Simulation summary

Compound & Symmetry & System & Functional & Remark & Result \\
\hline
aluminum nitride (AlN) & - & Ti-C pair (Ti_Al–C_N), charge +1, spin 1/2, about C3v symmetry & HSE06 & - & net unpaired spin on all aluminum atoms combined 0.03 electrons; net unpaired spin on all carbon atoms combined 0.61 electrons; net unpaired spin on all nitrogen atoms combined 0.15 electrons; net unpaired spin on all titanium atoms combined 0.21 electrons \\
clean (111) surface of Au & - & reaction AlMe3 → AlMe2* + Me* (dissociative adsorption), 1.16 nm² cell & rev-vdW-DF2//r²SCAN+rVV10 & r2SCAN+rVV10 missed its lab check on barriers & Ea (relative to the adsorbed state) 0.05 eV; ΔE‡ measured from the infinitely separated reactants -0.67 eV; reverse barrier 0.17 eV; energetic span of the reaction path (largest rise from any state to a later one) 0.05 eV \\
Ir(111)-(2×2)-O (θ = 1/4, fcc sites) & - & C atom (in C2H6ClSi; bonded to 3 H and Si; one of 2 alike) of reacted SiMe2Cl2 (split into C2H6ClSi (on Ir and O) and Cl (on Ir)), coverage 0.98 per nm² & r²SCAN on r²SCAN+rVV10 geometries & other products may be lower & ground-state Bader charge of C -0.77 e; Bader charge on C in the core-hole state, including the charge of the hole -1.42 e; core-hole-induced increase in the adsorbate's Bader electron count (overestimates CT) 0.35; max–min spread in initial-state C 1s chemical shifts among like atoms 0.10 eV \\
amorphous Al2O3 with 7.2 OH per nm² & - & C atom (bonded to N and 3 C; one of 2 alike) of intact adsorbed W(NtBu)2(NMe2)2, coverage 0.45 per nm² & PBEsol ΔSCF on r²SCAN+rVV10 geometries & not checked against measurements; one small patch, and a learned potential made the glass; the surface is metastable, as it has a lower form; at best metastable, as a reacted form is lower & core-level C 1s binding-energy shift (relative to C bonded to N and 3 C in gaseous W(NtBu)2(NMe2)2) 0.06 eV \\
hydroxylated wurtzite ZnO(0001), with 5.6 bridging OH per nm² & - & surface Zn atom (bonded to 4 O; 1.1 Å below the adsorbate-free surface's top heavy atom; one of 3 alike) beside reacted AlCl3 (split into AlCl2 (on O and Zn) and Cl (on Zn)), coverage 0.92 per nm² & r²SCAN on r²SCAN+rVV10 geometries & the slab has an unscreened polarization field; other products may be lower & ground-state Bader charge of Zn 1.31 e; Bader charge on Zn in the core-hole state, including the charge of the hole 1.88 e; max–min spread in initial-state Zn 2p3/2 chemical shifts among like atoms 0.21 eV \\
3C-SiC crystal (F-43m) with 1.5×10²¹ titanium atoms per cubic centimeter incorporated on 3.12% of its carbon sites & - & periodic array of neutral dopants, at the undoped r2SCAN lattice, site symmetry 3m, no spin-orbit coupling & HSE06 on r²SCAN geometries & not checked against measurements & number of free charge carriers in the host bands per impurity atom 0.00; calculated band gap Eg of the undoped host 2.223 eV; calculated HOMO–LUMO gap of the doped supercell over the sampled k-points 0.541 eV \\
splitting of chemisorbed CH3CHCH into adsorbed CH2CHCH and a hydrogen adatom on Al-terminated NiAl(100) & - & - & optB88-vdW//rev-vdW-DF2 & not checked against measurements & reaction energy with each species adsorbed separately -0.50 eV \\
ZrO2:(Sr,Mo) in the polar Pca2₁ phase, on 3.12% and 3.12% of cation sites respectively & - & stress-free, one quasi-random Zr30SrMoO64 cell, uniform polarization reversal through the tetragonal structure & HSE06 on r²SCAN+rVV10 geometries & - & calculated energy gap (at the transition state) 3.5 eV \\
amorphous InZnO_x (In/Zn = 1/2) & - & interstitial H (charge +1) & r²SCAN & not checked against measurements; a learned potential made the glass; with the core hole its sign may differ; some sites aren't minima in HSE06; some sites include a lasting rearrangement of the glass & O 1s initial-state core-level shift, 1σ across 27 sites, per-site mean over non-hydroxyl O within 4 Å of the defect, relative to the same atoms without the defect 0.08 eV \\
tetragonal (P42/nmc) Hf0.75Zr0.25O2 with Sc on 12.5% of the cation sites and compensating vacancies on 3.12% of the O sites & - & stress-free, one quasi-random Hf21Zr7Sc4O62 cell & PBEsol & the same calculation in r2SCAN+rVV10 missed its lab check & energy difference from the polar Pca2_1 phase, E − E(Pca2_1) 10.9 meV per formula unit \\
Sn3/Pt(111) & - & lowest form found, unreacted with the surface & PBEsol & the same calculation in r2SCAN+rVV10 missed its lab check & −E_form per atom of the adsorbed cluster, relative to isolated adatoms (positive = stable) -0.18 eV; binding energy of one atom to the rest of the adsorbed cluster, relative to an isolated adatom (positive if bound) -0.31 eV \\
amorphous SiO2 with 4.1 OH/nm² & - & band of the Si-O stretch of OH bonded to Si (mixed with the bend of OH bonded to Si; motion of the slab's own bonds; the higher in wavenumber of 2 such; one mode per cell) at the reacting site before the step O-H* + O-SiH3* → (O)2SiH2* + H2 (earlier: SiH3(NiPr2) binds at O-H and loses NiPr2 as HNiPr2), 1.5 nm² cell & r²SCAN+rVV10 & not checked against measurements; one small patch, and a learned potential made the glass & absolute IR intensity A per cell (E-field perpendicular to the surface) 1.7 km/mol \\
tetragonal (P4mm) BaTiO3(001) sandwiched between short-circuited Pt(001) electrodes & - & 17 cation planes thick, ending in TiO2, fcc Pt strained to fit the film, abrupt single-domain model, with Al in place of all the outermost cations at its top interface, polarized toward the top interface, reached by spontaneous reversal from the opposite polarity & PBEsol on r²SCAN+rVV10 geometries & not checked against measurements; carriers spilled into the film in r2SCAN+rVV10, so barriers and fields reflect a pinned band edge, not the interface & out-of-plane internal field E_int in the film (positive if parallel to the polarization) -1.4 MV/cm \\
tungsten silicide (WSi2) & I4/mmm & H bound to the W vacancy, H next to 1 Si, including the vacancy's formation, H taken from H2 gas, removed W referred to the pure element & PBEsol on rescaled r²SCAN geometries & not checked against measurements; vacancy energies converge slowly with the cell's size in this crystal & heat of solution without zero-point correction 3.72 eV; solution energy including r2SCAN zero-point energy 3.77 eV \\
clean (111) surface of nickel & - & O atom (in ClMoO2; bonded to Mo, and to Ni of the surface) of reacted MoO2Cl2 (split into ClMoO2 (on Ni) and Cl (on Ni)), coverage 1.20 per nm² & r²SCAN+rVV10 & other products may be lower & bond distance R(O–Mo) 1.75 Å; adsorbate–substrate bond distance d(O–Ni) 1.99 Å; height above the topmost non-hydrogen atom of the adsorbate-free surface 2.1 Å \\
•N≡Si2Ga dangling bond with an added F, near the interface of Si3N4 on polar-face GaN & - & 1.3 Å into the amorphous Si3N4 from interface 1, the Ga face, (0001), of GaN against Si3N4 & HSE06 & one site in one model; the site was built around H, so may be tight; a lower structure may be missing; the passivant doesn't stay bonded at the defect; the defect moves or rebonds away from this site; not checked against measurements & binding energy of F relative to a free F atom (positive if bound), charge state -1 before and after binding 2.20 eV; BE w.r.t. free F atom (positive = bound, midgap EF in GaN) 2.44 eV; Eb vs. free F atom (EF = Ec of GaN, > 0 if bound) 4.05 eV \\